Computed values

At the DFT-HSE06 level, Ta2W5 [R-3m] (remark: doubtful: it includes the strain energy of another functional's geometry) shows a formation energy of -0.10 eV/atom. At the DFT (LDA) level, tetragonal LaCo2SiAs [I4mm] (remark: doubtful: it includes the strain energy of another functional's geometry) shows a formation energy of -0.81 eV/atom. According to DFT-r2SCAN, Ga2CrN3 [C2/m] has a formation energy of -0.39 eV/atom. At the DFT (LDA) level, CuBiS2 [Pnma] (remark: doubtful: it includes the strain energy of another functional's geometry) shows a formation energy of -0.35 eV/atom. Experimentally, it has a formation enthalpy of -138.2 kJ/mol (298 K, EMF). According to revTPSS, RbPbSbBr5Cl [P1] (remark: doubtful: it includes the strain energy of another functional's geometry) has a formation energy of -1.11 eV/atom. At the DFT-r2SCAN level, La3CdAl3Ge2 [P-62m] shows a formation energy of -0.60 eV/atom. According to rSCAN, hexagonal ordered Ti0.75Zr0.25C [P-6m2] (remark: doubtful: it includes the strain energy of another functional's geometry) has a formation energy of -0.84 eV/atom. According to PET-MAD-S 1.6+D3(BJ) (machine-learned potential), InGaI6 [C2] has a formation energy of -0.81 eV/atom. At the DFT-r2SCAN level, orthorhombic ordered Mo0.5W0.5TiSi2 [Pmm2] shows a formation energy of -0.29 eV/atom. At the DFT-PBEsol level, hexagonal intermetallic NbZn2 [P6/mmm] shows a formation energy of -0.05 eV/atom. At the DFT-PBEsol level, monoclinic ordered Mg0.25Cd0.25Zn0.5Te [Cm] shows a formation energy of -0.49 eV/atom. According to RPA@r²SCAN, cubic intermetallic PdIn2 [Fm-3m] has a formation energy of -0.45 eV/atom. At the DFT (LDA) level, tetragonal LiCuGa2S4 (lithium copper gallium sulfide) [I-42m] shows a formation energy of -0.89 eV/atom. At the DFT-r2SCAN level, MgAl2SeSTe2 [P1] shows a formation energy of -0.98 eV/atom. At the rev-vdW-DF2 level, orthorhombic Rb2Na2HfTe4 (rubidium sodium hafnium telluride) [C222] shows a formation energy of -0.93 eV/atom. At the DFT-r2SCAN level, TiVGe [P-62m] shows a formation energy of -0.56 eV/atom. According to MACE-MPA-0 (machine-learned potential), hexagonal TiHf4AlC2 (titanium hafnium aluminum carbide) [P-6m2] has a formation energy of -0.60 eV/atom. At the DFT-HSE06 level, orthorhombic Sr4SnAs (strontium tin arsenide) [Cmcm] shows a formation energy of -0.73 eV/atom. At the DFT-r2SCAN level, orthorhombic VWN2 (vanadium tungsten nitride) [Pmm2] shows a formation energy of -0.84 eV/atom. According to rMS-RPBEl, tetragonal intermetallic VPd [P4/mmm] has a formation energy of -0.28 eV/atom. At the TM level, orthorhombic intermetallic MoNbPd4 [Pmmm] (remark: doubtful: it includes the strain energy of another functional's geometry) shows a formation energy of -0.27 eV/atom. At the WC level, tetragonal Ta4GaSi (tantalum gallium silicide) [I422] shows a formation energy of -0.40 eV/atom. At the DFT-PBEsol level, orthorhombic ordered Hg0.6Zn0.4Se0.4Te0.6 [Imm2] shows a formation energy of -0.29 eV/atom. At the DFT-r2SCAN level, high-temperature BaGeO3 shows a formation energy of -2.49 eV/atom.